r2SCAN+rVV10 run on C10H10Br6CuN2 (P-1, #2) finished: average volume of nitrogen atoms by Bader partitioning = 13.5 Å^3, average volume of hydrogen atoms by Bader partitioning = 5.3 Å^3, average volume of copper atoms by Bader partitioning = 14.5 Å^3, average volume of carbon atoms by Bader partitioning = 10.2 Å^3, average volume of bromine atoms by Bader partitioning = 38.0 Å^3
r²SCAN run on Ir2 Ru1 Ti1 (P4/mmm, #123) finished: number of electrons in occupied 3d states per Ti atom = 2.8, Ti 3d-band center vs. EF (occupied states) = -2.42 eV, number of electrons in occupied 4d states per Ru atom = 7.3, Ru 4d-band center vs. EF (occupied states) = -2.66 eV, number of electrons in occupied 5d states per Ir atom = 7.9, Ir 5d-band center vs. EF (occupied states) = -3.30 eV
HSE run on O9 P3 Ru1 (P21/c, #14) finished: largest absolute integrated magnetization in any Ru atomic sphere = 0.65 Bohr magnetons
r2SCAN+U run on NiPtF6 (R-3) finished: 300 K effective density of valence-band states NV = 4.1e+20 per cm³, valence-band separation Ev1 − Ev2 within the VBM spin channel = 0.00 eV, separation of the valence-band edges of the two spin channels = 0.06 eV
r²SCAN run on Ho1 N3 Y2 (P-3m1, #164) finished: density-of-states mass of conduction electrons = 0.62 m0, NC (300 K) = 1.2e+19 per cm³, energy separation between the two lowest conduction bands = 3.34 eV, hole effective mass = 0.50 m0, m*_DOS,h = 1.2 m0, 300 K effective density of valence-band states NV = 3.5e+19 per cm³
HSE run on Cu1 F6 K2 Ni1 (P4/mmm, #123) finished: largest absolute integrated magnetization in any Ni atomic sphere = 1.76 Bohr magnetons, largest absolute integrated magnetization in any Cu atomic sphere = 0.85 Bohr magnetons
r2SCAN+U run on Cr1 F6 Li1 Na2 (P21/c, #14) finished: μ_0M_s = 0.32 T
r²SCAN run on Ga2 Mn3 Zn1 (P4/mmm, #123) finished: formation energy = -0.2 eV atom⁻¹